Calculated properties

WO3 (tungsten(VI) oxide) (P21/c), point defect P_i, under the most favourable growth conditions for the dopant, Δμ_P = -2.79 eV relative to the elemental phase; r2SCAN with HSE06 band edges (remark: a lower state may be missing; not checked against measurements); formation energy (charge +3, Fermi level at VBM) -5.56 eV
methylated amorphous SiO2 with 2.8 Si-CH3/nm² and 1.4 OH/nm² (model of SiOCH), reaction O-H* + Al(iBu)3 → O-Al(iBu)2* + isobutane (Al(iBu)3 = triisobutylaluminium), surface cell area 1.45 nm²; optB88-vdW//r2SCAN+rVV10 (remark: not checked against measurements; one patch of a glass that a learned potential made; the slab may have a lower form); ΔE_rxn (separated reactants → adsorbed products) -3.05 eV; overall reaction energy, separated reactants to separated products -2.54 eV; reaction energy for desorption of the gaseous product 0.51 eV
baddeleyite-type hafnia, point defect C_Hf, 1E20 defects/cm3 of charge -4, C shifted off its lattice site (interstitial-like, adjacent vacancy), no phonon scattering by carriers, direction-averaged; PBEsol (partly with r2SCAN force constants) + T-matrix and Boltzmann transport (remark: the same calculation in r2SCAN missed its lab check on dopants that give free carriers; the defect's scattering is probably a little low; the host's anharmonic force constants fit less well than usual); lattice thermal conductivity at 300 K with defect scattering from force-constant changes only 7.83 W/(m·K)
amorphous In-Ga oxide (In:Ga = 2:1), O atom (bonded to 1 In and 2 Ga; 3.30 Å from the defect) at an O vacancy holding two H (charge +2; as one H on metal and a hydroxyl; the missing O was bonded to 4 In; nearest metals In at 2.1 Å, In at 2.2 Å, In at 2.3 Å, In at 2.6 Å and In at 3.6 Å); LAK on r2SCAN geometries (remark: such values missed their lab check; a learned potential made the glass); ¹⁷O quadrupole coupling C_Q (eQV_zz/h) 4.59 MHz